Q: What does r2SCAN give for F solute at the Σ9(221)[1-10] STGB in fcc Rh (substituting on the most open Rh site, one solute atom per 0.87 nm²) (remark: this method missed its lab check)?
A: The ΔE_seg (bulk Rh substitutional reference, negative = exothermic segregation) is -1.23 eV.